Compound; System; Theory; Remark; Result
elementary step CH2C(O)O* + * → CHC(O)O* + H* on Ir(100); -; RPBE//rev-vdW-DF2; -; ETS − EIS, with the adsorbed reactant as initial state 0.39 eV
Zn-Ti co-doped wurtzite AlN with 16.7% Zn and 16.7% Ti on the cation sites; (0001) film at +2% biaxial strain, one quasi-random Al32Zn8Ti8N48 cell, uniform polarization reversal through the layered hexagonal structure; PBEsol; "the same calculation in r2SCAN+rVV10 missed its lab check; real films switch at far lower fields"; "Ec (intrinsic, max. path slope, forward) 17.2 MV/cm; ideal coercive field from the steepest point of the switching energy profile, backward 16.7 MV/cm"
MFM capacitor at 0 V (ferroelectric: tetragonal P4mm BaTiO3 (001), both electrodes: Pt (001)); 17 cation planes thick, ending in BaO, fcc Pt strained to fit the film, abrupt single-domain model, with La in place of all the outermost cations at its top interface, polarized away from the top interface, planes counted from the interface that the polarization points away from; r²SCAN+rVV10; not checked against measurements; "average cation Bader charge in cation layer 13 1.56 e; average cation Bader charge in cation layer 14 2.28 e; average cation Bader charge in cation layer 15 1.57 e; average cation Bader charge in cation layer 16 2.27 e; average cation Bader charge in cation layer 17 1.54 e"
TiN(111), with a full layer of O in the places of the next N; "band of the symmetric Ti-O stretch of O bonded to three Ti (the lower in wavenumber of 2 such; 11 modes per cell), 0.9 nm² cell"; rev-vdW-DF2; an idealized termination; ⟨d⟩ of the stretching bonds 1.963 Å
OH-terminated α-Al2O3(0001) with a bridging-OH coverage of 15.3 per nm²; "reaction O-H* + O-AlBr2* → (O)2AlBr* + HBr (later ligand exchange; following O-H* + AlBr3 → O-AlBr2* + HBr; the grafted Al is bonded to one O and two OH of the surface), 1.37 nm² cell"; ωB97M-V//r²SCAN+rVV10; not checked against measurements; "net reaction energy to the desorbed, separated products 0.77 eV; energy of reaction to the adsorbed products (desorption not included) 0.41 eV; desorption energy of the gaseous product 0.36 eV"
SiO2(0001) face of α-quartz with a geminal silanol density of 9.7 per nm²; "reaction O-H* + Si2Cl6 → O-Si(SiCl3)Cl2* + HCl (first ligand exchange; SiCl3 = trichlorosilyl), 1.44 nm² cell"; r²SCAN+rVV10; the saddle covers only part of the step; "d(H–Cl) at the TS (bond formed) 2.35 Å; d(Si–O) at the TS (bond formed) 1.74 Å; d(H–O) at the TS (bond formed) 1.06 Å; transition-state interatomic distance of the O–H bond broken in the reaction, smaller of two values 0.99 Å; transition-state interatomic distance of the O–H bond broken in the reaction, larger of two values 1.44 Å; TS bond length of the Si–Cl bond that is cleaved 2.24 Å"
amorphous Ga-Zn oxide (Ga:Zn = 1:5); Zn atom (bonded to 4 O at 1.91 to 2.06 Å), defect-free, quenched sample 5; HSE06 on r²SCAN geometries; "such values missed their lab check; a learned potential made the glass"; zinc-67 quadrupolar coupling C_Q -22.8 MHz
amorphous-phase InGaZnO4; "H atom (neighbours Zn at 1.89 Å (which has 3 O), In at 2.12 Å (4 O), In at 2.16 Å (4 O), In at 2.17 Å (5 O); nearest O at 2.60 and 2.63 Å) at an O vacancy holding one H (charge 0; as H on metal; the missing O was bonded to 3 In and 1 Zn; nearest metals Zn at 1.8 Å, In at 1.9 Å, In at 2.3 Å, In at 2.3 Å and Ga at 3.5 Å)"; HSE06 on r²SCAN geometries; "not checked against measurements; a learned potential made the glass; it may ionize in a larger cell; this form is never the stable one in HSE06"; "¹H isotropic hyperfine parameter a 113 MHz; ¹H A-tensor principal value (smallest by absolute value) 104 MHz; principal ¹H hyperfine coupling constant of intermediate magnitude 108 MHz; largest-magnitude principal value of the ¹H hyperfine tensor 126 MHz"
isolated slab with 6 metal-atom layers built from bulk ferroelectric Pca21 Hf0.5Zr0.5O2 in the (111) orientation; polar axis c, Hf and Zr in alternate planes, with 1 × (OH⁻ added on the positive face and H⁺ added on the negative face), doped with 2 Gd for Hf and 1 O vacancy per 45 Å² cell, dopants in the outermost cation layer at the polarization's positive face; r²SCAN+rVV10; "not checked against measurements; includes a lasting rearrangement of the host; sensitive to the arrangement of H"; Δ[E_vac(+P face) − E_vac(−P face)] on doping -0.90 eV
sandwich of non-crystalline SiO2 between tungsten (110) slabs enriched in oxygen by 1.8 atoms per nm²; "O atom (bonded to 1 Si at 1.66 Å and 3 W at 2.12 to 2.34 Å; 2.8 Å from the defect's centre; 1.5 Å outside the electrode's outer plane) at interstitial O (1.2 Å outside the electrode's outer plane) in a stack"; r²SCAN ΔSCF; "atoms' shifts narrowly missed their lab check; one small model of the interface; the stack has a lower, rebuilt form; the oxide's binding energies are probably too high"; O 1s BE (vs. EF, calibrated to one measured line) 531.94 eV
In-Ga-Zn oxide (amorphous, 1:2:1 metal atomic ratio); "O atom (bonded to 1 In and 2 Ga; 3.92 Å from the defect) at interstitial H (charge +1; as a hydroxyl; nearest metals Ga at 2.4 Å, Ga at 2.5 Å, In at 2.6 Å, Ga at 2.7 Å and In at 3.0 Å)"; r2SCAN; "such values missed their lab check; a learned potential made the glass"; "¹⁷O NMR quadrupolar coupling parameter C_Q 6.09 MHz; quadrupolar asymmetry parameter ηQ 0.36"
Zr-O bond breaking by HF(aq) in ZrO2 modeled as a Zr(OH)3-OZr(OH)3 cluster; 4 further explicit waters, etchant at 1 mol/L, a path on which the metal first binds the new group; ωB97M-V/C-PCM//B3LYP-D4; "this method missed its lab check; the metal has fewer neighbors than in many solids, so may react far more easily than its film; the metal may hold too few waters; ωB97M-V's barriers on metals are below measured ones; forms with a further bridge, which can be much lower, were left out"; "maximum Gibbs energy rise from the reactants or any minimum to a later transition state at 25 °C 67.3 kJ/mol; log10 of the Eyring rate constant per bond (s⁻¹) at 25 °C and 1 M etchant 1.0"